Simulation summary

1. PhSH adsorbed on amorphous SiO2 with 4.1 OH per nm², associative (non-dissociative) adsorption at 0.69 nm⁻²: HSE06-D3//r²SCAN+rVV10 (remark: the same calculation in r2SCAN+rVV10 missed its lab check; one small patch, and a learned potential made the glass; the surface is metastable, as it has a lower form) energy of adsorption, negative when adsorption is favorable -1.11 eV
2. cyclo[CH(CH3)CH2CH2CH2CH2] adsorbed on Ru(0001): RPBE//rev-vdW-DF2 (remark: the same calculation in rev-vdW-DF2 missed its lab check) E$_{ad}$ (negative = bound) 0.39 eV, formation energy with CH$_4$(g) and H$_2$(g) as reference states 5.24 eV
3. HCOOH on the (110) surface of molybdenum precovered with 5.3 bromine atoms per nm², supercell area of 1.12 nm²: optB88-vdW//rev-vdW-DF2 (remark: the same calculation in rev-vdW-DF2 missed its lab check on clean surfaces; the layer rearranges into a higher form than its reference, and a lower one may exist) E$_{ad}$ (negative = bound) -1.04 eV, ΔΔE_ads vs. clean surface (positive = weaker binding) 0.68 eV
4. Br$_2$ on clean Ge(100)-p(2×2) with buckled dimers, associative (non-dissociative) adsorption at 0.78 nm⁻²: HSE06-D3//r²SCAN+rVV10 (remark: the same calculation in r2SCAN+rVV10 missed its lab check; the gap nearly closes, so it's sensitive to the cell and method; at best metastable, as a reacted form is lower in r2SCAN+rVV10) energy of adsorption, negative when adsorption is favorable -0.91 eV
5. incoming F atom adsorbed on Ir(211) with 11.0 O per nm² already on the surface, supercell area of 1.09 nm²: RPBE//rev-vdW-DF2 (remark: the same calculation in rev-vdW-DF2 missed its lab check on clean surfaces; the search may have missed a lower arrangement of the layer) E$_{ad}$ (negative = bound) -2.75 eV, ΔΔE_ads vs. clean surface (positive = weaker binding) 1.04 eV
6. H$_2$S on H-terminated Si(111), all top-layer Si dangling bonds capped by H, associative (non-dissociative) adsorption at 0.87 nm⁻²: HSE06-D3//r²SCAN+rVV10 (remark: not checked against measurements) energy of adsorption, negative when adsorption is favorable -0.18 eV
7. NH3 adsorbed on graphite(0001), associative (non-dissociative) adsorption at 0.77 nm⁻²: r²SCAN+rVV10 energy of adsorption, negative when adsorption is favorable -0.15 eV
8. thiophene adsorbed on bare α-MoO3(010), associative (non-dissociative) adsorption at 0.77 nm⁻²: r²SCAN+rVV10 (remark: not checked against measurements; the gap nearly closes, so it's sensitive to the cell and method) energy of adsorption, negative when adsorption is favorable -0.36 eV
9. benzene adsorbed on bare monoclinic ZrO2(-111), associative (non-dissociative) adsorption at 0.75 nm⁻²: ωB97M-V//r²SCAN+rVV10 energy of adsorption, negative when adsorption is favorable -1.00 eV
10. SiMe3Cl adsorbed on bare monoclinic HfO2(-111), coverage 0.76 per nm², intact: RPA+rSE@PBEsol//r²SCAN+rVV10 (remark: not checked against measurements; at best metastable, as a reacted form is lower in r2SCAN+rVV10) energy of adsorption, negative when adsorption is favorable -0.87 eV
11. Al(N(CH3)2)2(EtCp) adsorbed on Al/Co-terminated CoAl(110): rev-vdW-DF2 (remark: this method missed its lab check) E$_{ad}$ (negative = bound) -3.40 eV, energy of formation from Al(s), CH$_4$(g), NH$_3$(g) and H$_2$(g) 6.92 eV
12. H$_2$O on O-terminated TiN(111), with a full O layer occupying the next N layer's sites, associative (non-dissociative) adsorption at 1.08 nm⁻²: rev-vdW-DF2 (remark: not checked against measurements; an idealized termination) energy of adsorption, negative when adsorption is favorable -0.18 eV
13. CpH on the Al/Rh-terminated RhAl(110) surface: rev-vdW-DF2 (remark: this method missed its lab check) E$_{ad}$ (negative = bound) -1.68 eV, formation energy with CH$_4$(g) and H$_2$(g) as reference states 4.32 eV
14. AlH(CH3)Cl adsorbed on Al-terminated θ-CuAl2(001): r²SCAN+rVV10//rev-vdW-DF2 (remark: the same calculation in rev-vdW-DF2 missed its lab check) E$_{ad}$ (negative = bound) -1.95 eV, energy of formation from Al(s), CH$_4$(g), HCl(g) and H$_2$(g) -1.89 eV
15. Cl$_2$ adsorbate on a fluorinated α-Al$_2$O$_3$(0001) slab, 15.3 bridging F atoms/nm², associative (non-dissociative) adsorption at 0.73 nm⁻²: r²SCAN+rVV10 (remark: not checked against measurements) energy of adsorption, negative when adsorption is favorable -0.18 eV
16. atomic F adsorbed on bare cubic TaN(100), distorted, adsorbate loading of 0.65 per nm²: rev-vdW-DF2 (remark: the same calculation in r2SCAN+rVV10 missed its lab check; distant slab atoms move, so it may depend on the cell's size; the thin slab distorts; the surface is metastable, as it has a lower form) energy of adsorption, negative when adsorption is favorable -5.93 eV, adsorption energy relative to ½ F$_2$ -4.75 eV
17. In(acac)3 adsorbed on amorphous InGaZnO4 with 6.9 OH per nm², associative (non-dissociative) adsorption at 0.43 nm⁻²: ωB97M-V//r²SCAN+rVV10 (remark: not checked against measurements; partly dissociated, with a bond stretched by over 18%; one small patch, and a learned potential made the glass; the surface is metastable, as it has a lower form; a bond of the surface opens) energy of adsorption, negative when adsorption is favorable -2.11 eV
18. AlH$_2$Cl/Cu(111): optB88-vdW//rev-vdW-DF2 (remark: the same calculation in rev-vdW-DF2 missed its lab check) E$_{ad}$ (negative = bound) -1.53 eV, formation energy referenced to solid Al and gas-phase HCl and H$_2$ -1.93 eV
19. hexafluorobutadiene adsorbed on bare InP(110), associative (non-dissociative) adsorption at 0.68 nm⁻²: rev-vdW-DF2//r²SCAN+rVV10 (remark: the same calculation in r2SCAN+rVV10 missed its lab check) energy of adsorption, negative when adsorption is favorable -1.04 eV
20. CH$_3$CHCH$_2$/Co(0001): r²SCAN+rVV10//rev-vdW-DF2 (remark: the same calculation in rev-vdW-DF2 missed its lab check) E$_{ad}$ (negative = bound) -1.34 eV, formation energy with CH$_4$(g) and H$_2$(g) as reference states 1.82 eV
21. NiCp2 adsorbed on Ni/Si-terminated NiSi(111) precovered with 2.6 Si per nm², supercell area of 1.54 nm²: r²SCAN+rVV10//rev-vdW-DF2 (remark: the same calculation in rev-vdW-DF2 missed its lab check on clean surfaces) E$_{ad}$ (negative = bound) -1.49 eV, ΔΔE_ads vs. clean surface (positive = weaker binding) 0.27 eV